First-principles data

Task: estimate the rev-vdW-DF2 result for TiF4 adsorbate on gamma-TiAl(110) (Al termination) precovered with Ti at 19.0 nm⁻² (1.37 nm² surface supercell) (remark: the surface itself rearranges; the layer rearranges into a lower form than its reference; it may split as it lands).
Answer: shortest titanium-titanium bond from adsorbate to surface 2.82 Å, nearest-neighbour F_ads–Ti_surf distance 2.08 Å and longest Ti–F bond in the adsorbed species 2.16 Å